- MoO5P (P4/n): HSE06 hybrid DFT hole mass in the heaviest direction 9.6 m_e, hole density of states mass 7.6 m_e, effective density of valence states at 300 K 5.2e+20 per cm³
- Bi2Ca2Ba2S (I4/mmm): HSE06+SOC hole mass in the heaviest direction 3.4 m_e, hole density of states mass 0.32 m_e, effective density of valence states at 300 K 4.5e+18 per cm³
- ZnGeAs2 (P-4m2): HSE06+SOC hole mass in the heaviest direction 0.45 m_e, hole density of states mass 0.22 m_e, effective density of valence states at 300 K 2.5e+18 per cm³ [expt.: ZnGeAs2 (chalcopyrite, I-42d): hole mass = 0.4 m_e]